Computed values

CdAl4P4Se (space group R3m) by MACE-MPA-0 (machine-learned potential) => Hill-averaged shear modulus G_H 34.38 GPa, Hill-averaged Young's modulus 90.56 GPa, elastic stiffness coefficient c11 140.1 GPa, elastic stiffness coefficient c12 57.95 GPa, elastic stiffness coefficient c13 49.44 GPa, elastic stiffness coefficient c33 148.7 GPa